DFT results

Compound	System	Theory	Result
clean silicon (001) 2×1 surface with one germanium atom in the nearest like top-layer site not bonded to the site	reaction SiH2Cl2(g) → SiHCl2* + H* (dissociative adsorption) at the two atoms of one dimer (bare Si and bare Si), surface cell area 2.36 nm²	r2SCAN+rVV10	Si-Si distance at the transition state (a bond that the reaction forms) 2.86 Å; H-Si distance at the transition state (a bond that the reaction forms) 1.67 Å; Si-H distance at the transition state (a bond that the reaction breaks) 1.61 Å; lower bound on the transition state's imaginary frequency 83 cm-1
clean Si(001)-(2×1) surface, ε$_{xx}$ = ε$_{yy}$ = −3.0%	reaction SiH2Cl2(g) → SiH2Cl* + Cl* (dissociative adsorption; the two halves go to the two atoms of one dimer) at whichever two nearby dimer atoms give the lowest path (bare Si and bare Si), surface cell area 2.22 nm²	r2SCAN+rVV10	Si-Si distance at the transition state (a bond that the reaction forms) 2.80 Å; Cl-Si distance at the transition state (a bond that the reaction forms) 2.31 Å; Si-Cl distance at the transition state (a bond that the reaction breaks) 2.22 Å; lower bound on the transition state's imaginary frequency 62 cm-1
clean Si(001)-2x1	reaction SiH2Cl2(g) → SiHCl2* + H* (dissociative adsorption; SiHCl2 goes to the Si atom and H to the Ga atom) at the two atoms of one dimer (bare Si and bare Ga), surface cell area 2.36 nm²	r2SCAN+rVV10	Si-Si distance at the transition state (a bond that the reaction forms) 2.65 Å; H-Ga distance at the transition state (a bond that the reaction forms) 1.70 Å; Si-H distance at the transition state (a bond that the reaction breaks) 1.67 Å; lower bound on the transition state's imaginary frequency 72 cm-1